First-principles data

formula; symmetry; case; lab value; method; remark; result
Ni2La2GeP; P-6m2, No. 187; -; -; DFT-r2SCAN; -; "e-ph resistivity at 300 K (I ∥ ab) 34.02 micro-ohm cm; phonon-limited resistivity along the c axis at 300 K 564.9 micro-ohm cm; electron-phonon interaction constant lambda 0.364; mean free path of electrons at 300 K 5.714 nm"
D022 NbPd3; I4/mmm; -; -; DFT-r2SCAN; without LO-TO splitting; maximum zone-center phonon frequency (no LO-TO splitting) 207 cm⁻¹
Al2RhTi; P4/mmm, No. 123; -; -; DFT-HSE06; -; "N(E) within ~0.2 eV of E_F 0.463 states/eV per atom; ⟨v_F⟩ 4.935 10⁵ m/s"
ZnKP; P4/nmm, No. 129; -; -; PET-OMat-S (machine-learned potential); -; heat of formation -0.42 eV per atom
Mg4CsPAs2; P4/mmm, No. 123; -; -; mBJ; -; hole effective mass (harmonic mean over directions) 1.237 m_e
zinc blende Si0.5Ge0.5; F-43m, No. 216; +1.2% uniaxial strain along [001]; -; Tersoff (force field); -; lowest zone-center optical phonon frequency (negative if imaginary) 438.5 cm⁻¹
ordered InSb0.25As0.75; Pm-3m, No. 221; -; -; DFT-HSE06; -; "N(E) within ~0.4 eV of E_F 0.463 states/eV per atom; max. Γ phonon freq. (computed cell) 172.9 cm⁻¹; excess enthalpy over a mechanical mixture of Fm-3m InAs and Fm-3m InSb 36.02 meV per atom"
NbTa3AsP3; Cm, No. 8; -; -; PET-OMat-S (machine-learned potential); -; volume per atom 16.4 A^3/atom
Ga6P5As; P-4m2, No. 115; -; -; B3PW91; -; calculated band gap 2.57 eV
Pt2Cu2InSn; I4mm; -; -; DFT-HSE06; -; N(E) within ~0.2 eV of E_F 0.279 states/eV per atom
ZnCa2SrBa; P4/mmm, No. 123; -; -; DFT-r2SCAN; -; electrical resistivity at 300 K 86.1 micro-ohm cm
Lu2MnCo2; Immm; -; -; DFT-HSE06; doubtful: it relaxed to a cell whose proportions differ from the given one's by over 8%; net spin moment 1.35 μB per atom
Li2NaKS2; P4mm, No. 99; -; -; r2SCAN+D3(BJ); -; calculated band gap 3.28 eV
Al2CuAgO4; P-6m2, No. 187; -1.2% biaxial strain in the (0001) plane; -; M06-SX; -; calculated band gap 2.89 eV
SnHgAg2S2Te2; Fmm2, No. 42; -; -; HSE12+SOC; -; calculated smallest direct gap 0.559 eV
Pd2Na; Fd-3m, No. 227; -; -; DFT-PBEsol; -; volume per atom 17.4 A^3/atom
Mg2Si2GeO8; C2; -; -; AM05; -; volume per atom 9.6 A^3/atom
Rb2NaLiBr4; P4mm; -; -; BEEF-vdW; doubtful: the cell and its end members may not have kept one structure; excess enthalpy over a mechanical mixture of P4/nmm RbLiBr2 and P4/nmm RbNaBr2 4.946 meV per atom
AlGa2InSb4; Amm2, No. 38; -3% biaxial strain in the (100) plane; -; MACE-MPA-0 (machine-learned potential); without LO-TO splitting; maximum zone-center phonon frequency (no LO-TO splitting) 300 cm⁻¹
InAgRb2Cl6 double perovskite; -; -; -; PET-OMAD-S (machine-learned potential); -; volume per atom 27.4 A^3/atom
ZnMg5Te6; P-31m, No. 162; -; -; PBEsol+D3(BJ); -; volume per atom 24.8 A^3/atom
ordered Zr2In0.5Ga0.5; I422, No. 97; -; -; DFT-r2SCAN; -; electrical resistivity at 300 K 42.5 micro-ohm cm
BeO; P42/mnm, No. 136; +4.5% uniaxial strain along [100], other dimensions held; unstrained BeO (P63mc): static permittivity 6.7 (at 1 GHz); DFT (LDA); -; static dielectric constant κ 7.1
CaLi2I4; C2/m, No. 12; -; -; DFT-PBEsol; -; "polycrystalline shear wave velocity 1.185 km s⁻¹; θ_D from elastic constants 120.5 K"